{"compound": "monoclinic ZrO2", "system": "Ca-F pair (Ca_{Zr}–F_{O}), charge 0, spin 1/2, on the O site with 3 Zr at a mean 2.09 Å, about C1 symmetry, nucleus: Zr with 7 O at 2.05 to 2.27 Å, 3.24 Å from the atom with the most spin", "method": "PBEsol on HSE06 geometries", "remark": "this charge is never the stable one; the isotropic part lacks core polarization", "axial ⁹¹Zr hyperfine coupling b (A∥ = a + 2b) [MHz]": 0.11}
{"compound": "HfZrO4", "space_group": "Pc, monoclinic", "system": "Hf-site Fe (Fe_{Hf}), polar orthorhombic phase, Hf and Zr in alternate (001) planes, charge +1, spin 5/2, about C1 symmetry, nucleus: Zr with 7 O at 2.03 to 2.25 Å, 3.31 Å from the atom with the most spin", "method": "DD-PBE0 on HSE06 geometries", "remark": "hardly checked against measurements for such a metal; a lower, rearranged state exists; the isotropic part lacks core polarization", "axial ⁹¹Zr hyperfine coupling b (A∥ = a + 2b) [MHz]": -0.36}
{"compound": "monoclinic HfO2", "space_group": "P21/c", "system": "Ca on Hf's site next to Zr on Hf's site, charge -1, spin 1/2, about C1 symmetry, nucleus: Zr with 7 O at 1.95 to 2.30 Å, part of the defect, 3.83 Å from the atom with the most spin", "method": "DFT-HSE06", "remark": "this charge is never the stable one; the isotropic part lacks core polarization", "axial ⁹¹Zr hyperfine coupling b (A∥ = a + 2b) [MHz]": -0.09}
{"compound": "wurtzite AlN", "space_group": "P6_3mc, hexagonal", "system": "Zr-Zr pair (Zr_{Al}–Zr_{Al}), charge -1, spin 1/2, about Cs symmetry, nucleus: Zr with 5 N at 2.11 to 2.62 Å, part of the defect and with the most spin", "method": "r2SCAN on HSE06 geometries", "remark": "hardly checked against measurements for such a metal; the orbital term is left out, and may be large; the isotropic part lacks core polarization; in a test radical the isotropic part was over 25% off the all-electron value", "axial ⁹¹Zr hyperfine coupling b (A∥ = a + 2b) [MHz]": 8.15}
{"compound": "α-Al2O3", "space_group": "R-3c", "system": "Ca on Al's site next to Zr on Al's site, charge +2, spin 1, about C1 symmetry, nucleus: Zr with 6 O at 2.00 to 2.10 Å, part of the defect, 5.35 Å from the atom with the most spin", "method": "DD-PBE0 on HSE06 geometries", "remark": "the isotropic part lacks core polarization", "axial ⁹¹Zr hyperfine coupling b (A∥ = a + 2b) [MHz]": -0.04}
{"compound": "tetragonal ZrSiO4", "space_group": "I4_1/amd, tetragonal", "system": "Zr-site Y (Y_{Zr}), charge +1, spin 1, about C1 symmetry, nucleus: Zr with 8 O at 2.06 to 2.31 Å, 7.08 Å from the atom with the most spin", "method": "DFT-HSE06", "remark": "the isotropic part lacks core polarization", "axial ⁹¹Zr hyperfine coupling b (A∥ = a + 2b) [MHz]": 0.27}
{"compound": "hexagonal La2O3", "space_group": "P-3m1, trigonal", "system": "Zr-O pair (Zr_{La}–O_{i}), charge 0, spin 1/2, about Cs symmetry, nucleus: Zr with 5 O at 2.01 to 2.13 Å, part of the defect, 3.33 Å from the atom with the most spin", "method": "DD-PBE0 on HSE06 geometries", "remark": "this charge is never the stable one; the isotropic part lacks core polarization", "axial ⁹¹Zr hyperfine coupling b (A∥ = a + 2b) [MHz]": -2.27}
{"compound": "monoclinic Ga2O3", "system": "Be-Zr pair (Be_{Ga}–Zr_{Ga}), charge +1, spin 1/2, on the Ga site with 4 O at a mean 1.84 Å and the Ga site with 6 O at a mean 2.00 Å, about C1 symmetry, nucleus: Zr with 6 O at 2.02 to 2.16 Å, part of the defect, 4.69 Å from the atom with the most spin", "method": "DFT-HSE06", "remark": "the isotropic part lacks core polarization", "axial ⁹¹Zr hyperfine coupling b (A∥ = a + 2b) [MHz]": -0.07}